Compound; Case; Method; Remark; Grafting density giving the lowest per-molecule energy (of 3.17, 3.97 and 4.54) [molecules/nm²]
Ru(0001) (clean surface); ordered monolayer of the sulfonic acid C6H6O3S (R-SO3H → RSO3* + ½ H2, R = phenyl); rev-vdW-DF2; this kind of calculation missed its lab check; 4.54